First-principles data

* InAlGe (P63/mmc): PET-OMat-S (machine-learned potential) (remark: doubtful: it relaxed to a cell whose proportions differ from the given one's by over 8%) shear modulus (Hill average) 7.79 GPa, Young's modulus (Hill average) 21.84 GPa, elastic constant C11 78.38 GPa, elastic constant C12 66.39 GPa, elastic constant C13 25.24 GPa, elastic constant C33 27.47 GPa